Computed values

At the DFT-r2SCAN level, Al incorporated on the Ga sublattice (AlGa) in BaMg2Ag2Ga2 (#166) (1 in 8) shows a substitution energy E_sub of 0.37 eV. According to r2SCAN+rVV10, Li incorporated on the Ga sublattice (LiGa) in IGZO (InGaZnO4) (#160) (1 in 7) has a substitution energy E_sub of 3.82 eV. According to DFT-r2SCAN, P substituting for O (site 1 of 3) in NaPb2O6I (P21/c) (1 in 24) has a substitution energy E_sub of 4.92 eV. At the vdW-DF3-opt1 level, Sn substituting for P in SrIn2P2 (R-3m) (1 in 14) (remark: doubtful: it includes the strain energy of another functional's geometry) shows a substitution energy E_sub of 1.38 eV. At the r2SCAN+rVV10 level, Mn incorporated on the Cu sublattice (MnCu) in CuAl7 (#123) (1 in 8) shows a substitution energy E_sub of -0.51 eV. At the r2SCAN+rVV10 level, Ba incorporated on the La sublattice (BaLa) (20-fold site) in LaCo4B (#191) (1 in 6) (remark: doubtful: it includes the strain energy of another functional's geometry) shows a substitution energy E_sub of 1.51 eV. At the PET-OMat-S (machine-learned potential) level, Ge incorporated on the Bi sublattice (GeBi) (site 1 of 2) in SiBi4Se7 (#164) (1 in 12) (remark: doubtful: it includes the strain energy of another functional's geometry) shows a substitution energy E_sub of 0.24 eV. According to DFT-r2SCAN, N incorporated on the O sublattice (NO) (site 3 of 5) in magnesium chromate (MgCrO4) (#12) (1 in 32) has a substitution energy E_sub of 4.77 eV. According to DFT-r2SCAN, Br substituting for O (site 1 of 3) in YCrO4F (C2/m) (1 in 16) has a substitution energy E_sub of 2.05 eV. At the DFT-HSE06 level, Zn incorporated on the Cu sublattice (ZnCu) in stannite-type copper cobalt tin selenide (1 in 8) (remark: doubtful: it includes the strain energy of another functional's geometry) shows a substitution energy E_sub of -0.10 eV. According to DFT-PBEsol, Mg incorporated on the Zn sublattice (MgZn) in Ba4AgZn (#123) (1 in 4) has a substitution energy E_sub of 0.39 eV. At the r2SCAN+SOC level, Cd substituting for Ca in CaPd3Au2 (P6/mmm) (1 in 6) (remark: doubtful: it includes the strain energy of another functional's geometry) shows a substitution energy E_sub of 2.62 eV. At the OFR2 level, Ru substituting for Sb in SnSb2Te4 (R-3m) (1 in 8) (remark: doubtful: it includes the strain energy of another functional's geometry) shows a substitution energy E_sub of 0.63 eV. According to r2SCAN+SOC, Y incorporated on the Sc sublattice (YSc) in ScAu (#221) (1 in 16) (remark: doubtful: it includes the strain energy of another functional's geometry) has a substitution energy E_sub of 0.02 eV. At the DFT-PBEsol level, Ti incorporated on the P sublattice (TiP) in Ag3PSe4 (#31) (1 in 4) shows a substitution energy E_sub of -2.13 eV. At the DFT-PBEsol level, Li substituting for Ag (next to 4 Ag, 5 Al and 4 Cu) in Ag3CuAl3 (I4mm) (1 in 15) shows a substitution energy E_sub of -0.45 eV. According to DFT-r2SCAN, Se substituting for O in SrBi2O6 (P-31m) (1 in 18) has a substitution energy E_sub of 2.30 eV. At the DFT-r2SCAN level, Sb incorporated on the Mg sublattice (SbMg) in BaMgSiS4 (#11) (1 in 4) shows a substitution energy E_sub of 4.12 eV. According to DFT (LDA), Si incorporated on the Al sublattice (SiAl) in aluminum diboride (AlB2) (#191) (1 in 8) (remark: doubtful: it includes the strain energy of another functional's geometry) has a substitution energy E_sub of 1.84 eV. At the DFT-HSE06 level, Ni incorporated on the Ga sublattice (NiGa) in Ta2GaC MAX phase (1 in 8) (remark: doubtful) shows a substitution energy E_sub of 0.99 eV. At the DFT-PBEsol level, Ti incorporated on the Sc sublattice (TiSc) (next to 1 As, 3 P and 2 S) in Sc6As2P3S (#2) (1 in 18) shows a substitution energy E_sub of 1.31 eV. According to DFT-PBEsol, In substituting for Zn in Cu2ZnSiSSe3 (Cm) (1 in 4) has a substitution energy E_sub of 1.17 eV. According to SCAN+rVV10, Sb incorporated on the Sn sublattice (SbSn) in tin disulfide (SnS2) (#122) (1 in 10) (remark: doubtful: it includes the strain energy of another functional's geometry) has a substitution energy E_sub of 1.63 eV. At the DFT (LDA) level, Sn substituting for Ga in chalcopyrite AgGaSe2 (I-42d) (1 in 8) (remark: doubtful: it includes the strain energy of another functional's geometry) shows a substitution energy E_sub of 1.38 eV. At the r2SCAN+SOC level, As incorporated on the S sublattice (AsS) (site 2 of 3) in Mg2Pb4S3Se3 (#1) (1 in 6) (remark: doubtful: it includes the strain energy of another functional's geometry) shows a substitution energy E_sub of 1.68 eV. According to DFT-HSE06, Cd substituting for In (site 3 of 5) in In5AlN5As (P1) (1 in 10) (remark: doubtful: it includes the strain energy of another functional's geometry) has a substitution energy E_sub of 0.80 eV. At the SG4 level, Cd incorporated on the Sc sublattice (CdSc) (15-fold site) in Sc5Si3 (#193) (1 in 20) (remark: doubtful: it includes the strain energy of another functional's geometry) shows a substitution energy E_sub of 1.42 eV. According to DFT-HSE06, Ta incorporated on the Nb sublattice (TaNb) in TiNb2Mo3 (#123) (1 in 8) (remark: doubtful: it includes the strain energy of another functional's geometry) has a substitution energy E_sub of -0.12 eV. At the optPBE-vdW level, In incorporated on the Mg sublattice (InMg) in SrMg2PtGe (#107) (1 in 10) (remark: doubtful: it includes the strain energy of another functional's geometry) shows a substitution energy E_sub of 0.02 eV. At the DFT-r2SCAN level, Mo incorporated on the W sublattice (MoW) (site 1 of 3) in ditungsten trinitride (W2N3) (#8) (1 in 12) shows a substitution energy E_sub of -0.06 eV. At the BLYP level, Pb incorporated on the Li sublattice (PbLi) in lithium manganese(III) oxide (LiMnO2) (#70) (1 in 8) (remark: doubtful: it includes the strain energy of another functional's geometry) shows a substitution energy E_sub of 5.36 eV. According to DFT-HSE06, Ru substituting for Ge in Ti5Ge3 (P63/mcm) (1 in 12) has a substitution energy E_sub of 1.57 eV.